Q: What does DFT (r2SCAN) give for the Va_{Se} (q = 0) defect (next to 1 Be and 3 Zn) in Be2CdZn2Se5 in #160 (vs. pure elements, 40 atoms/cell)?
A: The defect formation energy is 4.1 eV.

Q: What does DFT (r2SCAN) give for the Va_{Mg} (q = 0) defect (site 3 of 3) in Mg5In in #65 (36-atom simulation cell, In-rich chemical potentials)?
A: The defect formation energy is 0.8 eV.

Task: estimate the DFT (r2SCAN) result for a neutral Li interstitial in Sc2GeSe4 in R3m (28-atom cell, from the pure elements) (remark: doubtful: it includes the strain energy of another functional's geometry).
Answer: defect formation energy -1.6 eV

Q: What does DFT (r2SCAN) give for the Au_{Ca} (q = 0) defect in CaMg2Au2 in #123 (vs. pure elements, 30 atoms/cell) (remark: doubtful: the cell's symmetry or starting geometry may have kept it from a lower structure)?
A: The defect formation energy is 2.6 eV.

Task: estimate the rVV10 result for the Va_{Sn} (q = 0) defect (3-fold site) in PbCdSn2S4 in #6 (vs. pure elements, 32 atoms/cell).
Answer: defect formation energy 1.5 eV

Q: What does DFT-PBEsol give for the Va_{C} (q = 0) defect (next to 2 Ta and 4 Zr) in ZrTa2C3 in #139 (vs. pure elements, 30 atoms/cell)?
A: The defect formation energy is 0.5 eV.

Task: estimate the PBEsol+D3(BJ) result for a neutral Mg vacancy (next to 3 Se and 1 Te) in Mg2Cd3Se2Te3 in Cm (30-atom cell, from the pure elements) (remark: doubtful: it includes the strain energy of another functional's geometry).
Answer: defect formation energy 4.4 eV

Q: What does SevenNet-0 (machine-learned potential) give for the Va_{Ge} (q = 0) defect (site 3 of 10) in SnGe5 in #156 (48-atom simulation cell, Sn-rich chemical potentials) (remark: doubtful: a label or description may not fit the structure that was computed)?
A: The defect formation energy is 0.5 eV.